First-principles data

compound  symmetry  theory  remark  result
Fm-3m NbN(100) on P3121 B2O3(10-11), fit 2  -  r²SCAN+rVV10 with HSE06 band edges  this method failed a lab check: a barrier's change between two metals on one substrate  electron barrier 2.65 eV; hole barrier 5.86 eV
GeTe2O6  P2_1/c  HSE06 hybrid DFT  -  calculated band gap 5.38 eV
hexagonal Al5C3N (0001) on cubic carbon (111)  -  r²SCAN+rVV10  -  shortest distance across 1.88 Å
zirconium diboride on cadmium selenide (000-1)  -  r²SCAN with HSE06 band edges  this method failed a lab check: a barrier's change between two contacts on one III–V crystal; this method failed a lab check: a barrier's change between two nitrides or other such compounds on Si or Ge  electron barrier 0.169 eV; hole barrier 1.25 eV
monolayer MoTeS stacked on monolayer platinum diselenide  -  r²SCAN+rVV10 with HSE06 band edges  this method failed a lab check: barrier for holes  hole barrier from the lower sheet into the upper 0.338 eV
tetragonal molybdenum disilicide (101) on trigonal barium zincate (10-10)  -  r²SCAN+rVV10 with HSE06 band edges  this method failed a lab check: a barrier's change between two metals on one substrate  electron barrier 0.855 eV; hole barrier 3.12 eV
hexagonal tantalum disulfide (0001) on cuprite cuprous oxide (111)  -  r²SCAN+rVV10  this method failed a lab check: work of separation  work of separation 0.889 J/m²
tetragonal zinc tin phosphide (110)/half-Heusler DyNiSb (110) stack  -  r²SCAN+rVV10 with HSE06 band edges  4f levels left out  valence offset (film less substrate) -0.494 eV; conduction offset (film less substrate) 0.791 eV
hexagonal zirconium (0001) on palmierite-type barium orthovanadate (0001)  -  r²SCAN+rVV10  -  shortest distance across 2.21 Å; interface dipole 3.74 eV
Fm-3m ErSb(100) on Fd-3m Ge(100)  -  r²SCAN+rVV10  this method failed a lab check: work of separation  work of separation 1.24 J/m²
InP/AlAs0.1875P0.125Sb0.6875 on InP(001)  -  HSE06 with spin–orbit coupling  -  electron barrier from the first layer into the second 0.611 eV; hole barrier from the first layer into the second -0.626 eV; calculated first layer's gap 1.38 eV; calculated second layer's gap 1.37 eV
trigonal zirconium diselenide (0001) on hexagonal molybdenum disulfide (0001)  -  r²SCAN+rVV10  -  work of separation 0.300 J/m²; shortest distance across 3.41 Å; interface dipole 0.0697 eV
orthorhombic ruthenium diantimonide (101)/tetragonal tin dioxide (110) stack  -  r²SCAN+rVV10 with HSE06 band edges  -  valence offset (film less substrate) 2.78 eV; conduction offset (film less substrate) 0.454 eV
cubic TbHg (100) on orthorhombic bismuth indate (110)  -  r²SCAN+rVV10 with HSE06 band edges  this method failed a lab check: a barrier's change between two metals on one substrate; 4f levels left out  electron barrier 1.60 eV; hole barrier 2.24 eV
P42/mnm TiO2(100) on R3c LiTaO3(11-20)  -  r²SCAN+rVV10  -  work of separation 2.58 J/m²; shortest distance across 1.86 Å; interface dipole 0.334 eV
ordered Mg0.2Zn0.8Se  I-4  HSE06 hybrid DFT  -  calculated band gap 2.65 eV
R-3 ZnSnF6(01-12) on F-43m BN(110)  -  r²SCAN+rVV10 with HSE06 band edges  -  valence offset (film less substrate) -3.14 eV; conduction offset (film less substrate) -2.60 eV
tetragonal lead chlorofluoride (001) on cubic barium stannate (100)  -  r²SCAN+rVV10  -  work of separation 0.681 J/m²; shortest distance across 2.64 Å; interface dipole -0.326 eV
hexagonal tantalum diboride (0001) on cubic copper(I) bromide (110)  -  r²SCAN+rVV10  -  shortest distance across 2.53 Å; interface dipole -0.0124 eV
Pnma PdGe(101) on P63/mmc LaSeF(0001)  -  r²SCAN+rVV10 with HSE06 band edges  this method failed a lab check: a barrier's change between two metals on one substrate  electron barrier 0.107 eV; hole barrier 2.34 eV
NbYSr2O6  P2_1/c  r2SCAN meta-GGA  -  density 5.34 g/cm³; energy above competing phases -34 meV/atom; cohesive energy 6.51 eV/atom
EuRuSi2  P21/m  r2SCAN meta-GGA  -  magnetic moment 0.00 μB per atom
cubic LaMg (111) on orthorhombic potassium peroxide (111)  -  r²SCAN+rVV10  this method failed a lab check: work of separation  work of separation 1.62 J/m²
bilayer Zr5As2Te4  -  r²SCAN+rVV10  -  normal stiffness 44.0 GPa/nm; shear stiffness 16.8 GPa/nm; gap between the layers' outermost nuclei 3.26 Å
Cu on amorphous HfO2  -  r2SCAN meta-GGA  a learned potential made the glass  work function of the parted electrode 4.28 eV; unrelaxed work of separation 1.30 J/m²
bismuth on SiGe (001)  -  r²SCAN with HSE06 band edges  -  electron barrier 0.571 eV; hole barrier 0.463 eV
orthorhombic nickel monosilicide (001) on monoclinic CaGa4O7 (110)  -  r²SCAN+rVV10 with HSE06 band edges  this method failed a lab check: a barrier's change between two metals on one substrate  electron barrier 0.547 eV; hole barrier 3.94 eV
tetragonal copper dialuminide (211) on tetragonal Ti5Te4 (100), fit 3  -  r²SCAN+rVV10  -  work of separation 0.758 J/m²; shortest distance across 2.53 Å; contact potential 0.490 eV
Imma Zn2SnO4(100) [spinel (110)] on F-43m AlSb(110)  -  r²SCAN+rVV10 with HSE06 band edges  -  valence offset (film less substrate) -2.26 eV; conduction offset (film less substrate) -0.998 eV
thortveitite-type indium disilicate (110) on rhombohedral NaErS2 (0001)  -  r²SCAN+rVV10  -  work of separation 0.667 J/m²; shortest distance across 2.12 Å; interface dipole 2.88 eV
orthorhombic silver selenate (001) on trigonal Mg3Nb6O11 (0001)  -  r²SCAN+rVV10  -  work of separation 1.91 J/m²; shortest distance across 1.94 Å; interface dipole 2.04 eV
cubic silver chloride (100) on cubic silicon (100), fit 2  -  r²SCAN+rVV10  -  shortest distance across 2.14 Å; interface dipole -0.0567 eV